According to r²SCAN, Y2ScNi2 [R-3] has a V/N of 21.0 Å^3/atom. According to r²SCAN, WSc$_2$B$_3$ [Cmcm, no. 63] has a V/N of 11.9 Å^3/atom. At the r²SCAN+rVV10 level, LaRaSiO$_2$N$_2$H [Pnma, no. 62] shows a V/N of 13.6 Å^3/atom. At the r²SCAN+rVV10 level, Ag$_{13}$Rb$_4$ [R-3m, no. 166] shows a V/N of 24.8 Å^3/atom.